DD-PBE0 gives a single water molecule incorporated molecularly or as two hydroxyl groups in amorphous indium gallium zinc oxide (In:Ga:Zn = 4:2:3) (at a site beside a void where it rests at charge 0 as two hydroxyls, with O bonded to Zn at 2.00 Å, In at 2.28 Å, In at 2.30 Å, and O bonded to Ga at 1.92 Å, In at 2.25 Å, Fermi level at the conduction band minimum, against water vapour) (remark: a learned potential made the glass; not checked against measurements, and a related check on crystals missed; without dispersion; one site in one model) a formation energy at charge 0 of -1.41 eV.

r2SCAN ΔSCF on r2SCAN+rVV10 geometries predicts that a Cl atom (bonded to 2 In of the surface) of reacted SiMe3Cl (split into C3H9Si (on O) and Cl (on In)) on bare (111) surface of cubic bixbyite In2O3 (at a coverage of 0.56/nm²) (remark: its lab check passed, but had no case like this; other products may be lower) has an E_B(Cl 2p3/2) (adsorbate-free surface E_vac = 0, calibrated to one experimental line) of 203.52 eV.

rev-vdW-DF2//r2SCAN+rVV10 gives the reaction Mo(C6H6)2 → C12H11Mo* + H* (by C-H scission) at a full inhibitor layer of acetylacetone (enol) (bound by Hacac → C5H7O2* + ½ H2; 2.7 per nm²), less one molecule per cell, on clean tungsten (110) surface (1.48 nm² supercell) (remark: not checked against measurements; a spectator ligand has slipped on or left its metal; a structure isn't fully relaxed; other bonds change too) a transition-state energy referenced to the reactants at infinite separation of -1.15 eV, a shift of the transition-state energy by the inhibitor, inhibited less uninhibited surface, each at its best site of 2.04 eV and an energy change of reaction from isolated reactants to adsorbed products of -2.05 eV.

RPBE//r2SCAN+rVV10 predicts that the etch step *IrF + *F → IrF2(g) (the Ir is an adatom, and takes F from the terrace) on Ir(111) with a terrace F coverage of 1.0 nm⁻² (1.02 nm² surface cell) (remark: not checked against measurements; the open-shell product is less sure) has an energy change of reaction through to fully separated products of 3.22 eV and a product desorption energy of 3.03 eV.

transition-state theory on rev-vdW-DF2//r2SCAN+rVV10 (no better than guessing on published processes) predicts that the initial uptake of bis(ethylcyclopentadienyl)ruthenium after the inhibitor butanoic acid (100 Pa; a layer with a one-molecule gap in each cell wherever it stays) on bare Ru(0001) versus amorphous Si3N4 with 4.3 NH2 and 4.3 NH per nm² (precursor at 10 Pa) (remark: this method missed its lab check on sticking probabilities; first steps on ideal surfaces, not a film's selectivity; one patch of a glass that a learned potential made; the slab has a lower form; this approach missed its lab check on selectivity; uptake on Ru(0001) is rough; uptake on Si3N4 may be too high) has a log10[uptake rate on Ru(0001) / uptake rate on Si3N4] at 150 °C of 18.1.

DLPNO-CCSD(T)/CBS//B3LYP-D4 plus ωB97M-V/SMD solvation gives aqueous-phase Ge–H bond breaking induced by OH⁻ in the Ge(SiH3)F2–H cluster representing SiGe (3 added explicit waters, c(etchant) = 1 mol/L, along the associative path) (remark: this method missed its lab check; the change with temperature is unreliable; rough, as its top isn't a saddle; ωB97M-V's barriers for Ge and SiGe are far above those from measured etch rates) a log10 of the Eyring rate constant per bond (s⁻¹) at 80 °C and 1 M etchant of -7.0.

DFT (r2SCAN) predicts that monoclinic (P21/c) HfO2 with Sr on 6.25% of the cation sites and compensating vacancies on 3.12% of the O sites, with the dopants filling adjacent cation planes in turn, normal to the polar phase's b axis (stress-free, Hf30Sr2O62 cell) has a mean static dielectric constant at fixed strain of 17.4, a minimum principal static dielectric constant (clamped, constant strain) of 14.5, a middle eigenvalue of the static dielectric tensor at fixed strain of 18.1 and a largest eigenvalue of the static dielectric tensor at fixed strain of 19.6.

DD-r2SCAN predicts that a Li interstitial defect (Li_i) in Si (ground-state configuration in each charge state) has a principal value of the isotropic elastic dipole tensor, P, for q = +1 and E_F = E_VBM (positive = expansive) of 3.9 eV.

RPBE on r2SCAN geometries gives a substitutional Ti impurity at the W site (Ti_W) in W2C in P-31m (remark: not checked against measurements) a Ti impurity formation energy, referenced to bulk Ti and bulk W of -1.81 eV.

r2SCAN+rVV10 predicts that a full inhibitor layer of butylphosphonic acid (bound by BuPO3H2 + OH* → PC4H10O3* + H2O) on a-Ta2O5 (4.7 OH/nm²) (1.27 nm² periodic slab, molecular surface concentration 4.7 nm⁻²) (remark: one patch of a glass that a learned potential made; sensitive to the site; the slab has a lower form) has a mean O-Ta bond length to the surface of 2.09 Å, a mean Bader (QTAIM) charge of a molecule's largest adsorbed fragment of -0.67 e and a supercell dipole moment change from the uninhibited surface, positive when the positive end points to the vacuum of 0.44 e Å.

LAK on r2SCAN geometries predicts that an H atom (of a hydroxyl; nearest O at 1.006 and 1.58 Å; its O has Ga at 1.82 Å (which has 4 O), In at 2.24 Å (6 O)) at interstitial H (charge -1; as a hydroxyl; nearest metals Ga at 2.4 Å, In at 2.5 Å, In at 2.6 Å, In at 2.8 Å and Ga at 3.0 Å) in reduced-density amorphous InGaZnO4 (ρ = 4.75 g cm⁻³) (remark: such values missed their lab check, which had only other elements; a learned potential made the glass; it may ionize in a larger cell; metals trap two of the electrons, and in HSE06 such forms are almost never as stable as charge +1) has a ²H quadrupolar coupling constant (C_Q) of 0.167 MHz and an electric field gradient asymmetry parameter of 0.06.

r2SCAN-D4//ωB97X-D3(BJ) predicts that the gas-phase dissociation RuMe(CO)2 → Ru(CO)2 + CH3 (remark: not checked against measurements) has a 0 K bond dissociation energy of 2.14 eV.

LAK + Boltzmann transport with a constant mean free path gives LiCaSi2 in Pnma (r2SCAN-relaxed structure, b < a < c) (remark: the same calculation in r2SCAN missed its lab check; so anisotropic that a polycrystal's value can lie far from the mean) a 295 K ordinary Hall coeff. (low field, B along a, − for electrons, + for holes) of 4.49 ×10⁻¹⁰ m³/C, an ordinary low-field Hall coefficient R_H for B ∥ b at 295 K (negative for electrons) of 7.59 ×10⁻¹⁰ m³/C, an ordinary weak-field Hall coefficient at 295 K with the field along the c axis (negative for electron-like carriers) of 4.71 ×10⁻¹⁰ m³/C and a direction-averaged initial slope dρ_H/dB of the ordinary Hall resistivity at 295 K (negative if electron-like) of 5.60 ×10⁻¹⁰ m³/C.

rev-vdW-DF2 gives AlCl adsorbed on Al-terminated θ-CuAl2(001) (surface cell area 1.46 nm²) (remark: not checked against measurements) a coverage-averaged adsorption energy at 0.7/nm², per adsorbate, negative when stable of -1.69 eV, a coverage-averaged adsorption energy at 2.7/nm², per adsorbate, negative when stable of -1.92 eV, a coverage-averaged adsorption energy at 4.1/nm², per adsorbate, negative when stable of -1.90 eV, a coverage-averaged adsorption energy at 8.2/nm², per adsorbate, negative when stable of -1.92 eV, a coverage-averaged adsorption energy at 8.9/nm², per adsorbate, negative when stable of -1.82 eV and a coverage-averaged adsorption energy at 9.6/nm², per adsorbate, negative when stable of -1.76 eV.

r2SCAN-D4//ωB97X-D3(BJ) predicts that the gas-phase dissociative electron attachment e⁻ + RuMeF → RuF⁻ + CH3 (remark: not checked against measurements) has a thermochemical threshold at 0 K of 1.10 eV.

LAK on r2SCAN geometries predicts that an O atom (bonded to 2 In, 1 Ga and 1 Zn; 3.21 Å from the defect) at an O vacancy holding two H (charge +2; as one H on metal and a hydroxyl; the missing O was bonded to 1 In and 2 Ga; nearest metals Ga at 2.0 Å, In at 2.0 Å, Ga at 2.5 Å, Zn at 3.5 Å and Ga at 3.5 Å) in amorphous 2:3:1 indium-gallium-zinc oxide (remark: such values missed their lab check; a learned potential made the glass) has a ¹⁷O NMR quadrupolar coupling parameter C_Q of -2.74 MHz.

r2SCAN+rVV10//rev-vdW-DF2 gives the reaction CHNH2* → CHNH* + H* on Ru(0001) (remark: not checked against measurements) a reaction energy with each species adsorbed separately of -0.54 eV.

PBEsol on rescaled r2SCAN geometries predicts that an excess carbon atom in a-Ta36Si14N50 (ensemble average over cells, no zero-point contribution) (remark: not checked against measurements; for H in metallic glasses such barriers are mostly above the measured ones; a learned potential made the glass) has an activation energy of permeation (per atom, from diamond) of 2.96 eV.

PBEsol on r2SCAN geometries predicts that Mo on Ta's site in amorphous Ru50Ta50 (mean over sites) (remark: not checked against measurements; a learned potential made the glass; only 2 sites gave a value; sites were chosen for an easy hop of the host's atom) has a dopant–vacancy pair binding energy, adjacent Ta vacancy, positive if attractive of -0.02 eV and a hopping barrier to a neighbouring vacant Ta site of 1.01 eV.

LAK on r2SCAN geometries predicts that an H atom (of a hydroxyl; nearest O at 0.969 and 2.33 Å; its O has Ga at 1.85 Å (which has 4 O), In at 2.22 Å (6 O)) at interstitial H (charge +1; as a hydroxyl; nearest metals Ga at 2.5 Å, In at 2.7 Å, Ga at 2.8 Å, In at 3.1 Å and Ga at 3.2 Å) in amorphous In-Ga-Zn oxide (In:Ga:Zn = 1:4:1) (remark: such values missed their lab check, which had only other elements; a learned potential made the glass) has a ²H quadrupolar coupling constant (C_Q) of 0.287 MHz and an electric field gradient asymmetry parameter of 0.08.

DD-PBE0 on r2SCAN+rVV10 geometries gives orthorhombic CaZrO3 in Pnma a calculated E_gap of 6.08 eV.

hybrid DFT (HSE06) predicts that a substitutional Cu impurity at the Zr site (Cu_Zr) in monoclinic ZrO2 (charge 0, spin 1/2, about C1 symmetry, nucleus: Cu with 4 O at 1.81 to 1.89 Å, part of the defect, 3.07 Å from the atom with the most spin) has a Voronoi spin population of the atom of -0.002 electrons and an atomic d spin population ρ_d (PAW sphere) of -0.001 electrons.

DLPNO-CCSD(T)/CBS//B3LYP-D4 plus ωB97M-V/SMD solvation gives the breaking of the silicon-silicon bond in SiH2(SiH3)-SiH3 (a molecular model of silicon) by NH3 under aqueous conditions (reactants plus 3 explicit H2O, etchant conc. 1 M, direct non-adduct route) (remark: this method missed its lab check) a free energy of activation ΔG_act (25 °C, max. rise from reactants or any prior minimum) of 164.0 kJ/mol and a log10 of the Eyring rate constant per bond (s⁻¹) at 25 °C and 1 M etchant of -15.9.

ωB97M-V with measured sublimation enthalpies and rev-vdW-DF2's formation energy of the solid predicts that the reaction 1/2 [NiCl2]2(g) + 6 SiH3Cl(g) → NiSi2(s) + 4 SiCl2(g) + 9 H2(g) (remark: this method missed its lab check) has an enthalpy of reaction at 298 K of 2.08 eV.

PBE0-D3(BJ)//ωB97X-D3(BJ) predicts that gas-phase dissociative attachment (e + AlCl3(PH3) → Cl + AlCl2(PH3)⁻, anion made up of weakly associated fragments) (remark: not checked against measurements) has a thermochemical threshold at 0 K of 3.28 eV.

r2SCAN+rVV10 predicts that wurtzite GaN with Mg on 6.25% of the cation sites and compensating vacancies on 2.08% of the N sites (zero stress, single Ga45Mg3N47 SQS, homogeneous polarization switching via the nonpolar h-BN-like phase) (remark: this method missed its lab check; real films switch at far lower fields) has a homogeneous-switching coercive field from the path's steepest slope, forward of 41.1 MV/cm and a backward intrinsic coercive field (maximum-slope estimate from the switching path) of 42.4 MV/cm.

RPBE//rev-vdW-DF2 predicts that the dissociation of Mo(HBr)(NH2)* into Mo(NH2)* and HBr* on Mo/N-terminated β-Mo2N(001) has an energy barrier for the surface reaction from the adsorbed initial state of 0.49 eV.

r2SCAN+rVV10 with PBEsol's Born charges and ε∞ gives Sr3Ti2O7 (Ruddlesden-Popper) (stress-free, space group I4/mmm, the ideal Ruddlesden-Popper cell's axes a ≤ b, single domain at 0 K and fixed strain) (remark: this method missed its lab check) an effective dielectric constant along the b axis over a ±1 MV/cm field range of 113, a b-axis polarization induced by an electric field of 1 MV/cm of 9.93 μC cm⁻² and a stored energy density at 1 MV/cm along the b axis of 4.53 J/cm³.

r2SCAN+rVV10 predicts that a free-standing (101) film of 8 cation layers cut from polar orthorhombic (Pca21) HfO2 (polar axis c, at +1.5% biaxial strain, with 1 × (OH⁻ added on the positive face and H⁺ added on the negative face) per 37 Å² cell) (remark: not checked against measurements) has a cation Bader charge averaged over cation layer 1 (layer 1 at the positive polar face) of 2.62 e, a cation Bader charge averaged over cation layer 2 (layer 1 at the positive polar face) of 2.63 e, a cation Bader charge averaged over cation layer 3 (layer 1 at the positive polar face) of 2.66 e, a cation Bader charge averaged over cation layer 4 (layer 1 at the positive polar face) of 2.66 e, a cation Bader charge averaged over cation layer 5 (layer 1 at the positive polar face) of 2.67 e and a cation Bader charge averaged over cation layer 6 (layer 1 at the positive polar face) of 2.66 e.

r2SCAN+rVV10 gives the band of the torsion of OH bonded to Si (the lower in wavenumber of 2 such; 2 modes per cell) at the reacting site after the step O-SiHCl2* + H2O → O-SiHCl(OH)* + HCl (earlier: SiHCl3 binds at O-H and loses Cl as HCl) on amorphous SiO2 with 4.1 OH per nm² (1.5 nm² cell) (remark: such values missed their lab check in r2SCAN+rVV10; one small patch, and a learned potential made the glass; the product may have lower forms; less sure, as it couples to atoms that were held) an intensity-weighted mean harmonic frequency of 584 1/cm and a harmonic frequency with H replaced by D of 423 1/cm.

PBE0-D3(BJ) predicts that the gas-phase reaction WCl3(OH)3 → WCl2(OH)3 + Cl has a W-Cl bond distance to the departing ligand in the reactant complex of 2.388 Å, a total Mayer-Wiberg bond order to the leaving ligand of 0.73, a relaxed force constant of the cleaved bond, before cleavage of 146 N/m, a Q_Bader(L), L = leaving ligand, reactant geometry of -0.58 e and a vertical electronic dissociation energy (unrelaxed fragments) of 329 kJ/mol.

ωB97M-V//ωB97X-D3(BJ) predicts that the gas-phase dissociation Hdmamp⁺ → (CH3)2NCH2C(CH3)2⁺ (rearranged) + OH (parent molecule: 1-dimethylamino-2-methyl-2-propanol) (remark: not checked against measurements) has a 0 K dissociation energy of 2.01 eV.